Crystal & Symmetry & Case & Functional & Remark & Result \\
\hline
rhombohedral ZrTi3N4(11-20) surface & R-3m & 7.7 Å slab & DFT (PBE) & - & surface formation energy 2.55 J m⁻² \\
tetragonal FeNiPt2 & P4/mmm & - & DFT (PBEsol) & - & DOS near EF (about ±0.4 eV) 0.924 states/eV per atom; spin polarization near EF -52.44 %; largest local magnetic moment (spin contribution) 3.177 Bohr magnetons \\
CdZn4S5 & I-4m2 & (100) surface, 3.9 Å film & PET-OMAD-S (machine-learned potential) & - & surface formation energy 0.40 J m⁻² \\
delafossite CuInO2(11-20) surface & - & 9.9 Å slab & DFT (PBEsol) & - & surface formation energy 0.96 J m⁻² \\
BiSbI6 & R3 & sheet, 1 layer & MACE-MPA-0+D3(BJ) (machine-learned potential) & - & enthalpy of formation -0.70 eV/atom \\
Cs2Au2I5Cl & I4mm & - & DFT (PBE) & - & V/N 43.2 Å³ per atom \\
Sr2CuO4 & I4/mmm & (001) surface, 18.1 Å film & DFT (PBE) & doubtful & DOS near EF (about ±0.2 eV) 0.302 states/eV per atom \\
rhombohedral Sc3Al2N5 & R-3m & V_Sc⁰ defect (site 2 of 2), calculated in a cell of 40 atoms & DFT (PBEsol) & doubtful & net spin magnetic moment per cell 0.304 Bohr magnetons; largest local magnetic moment (spin contribution) 0.035 Bohr magnetons \\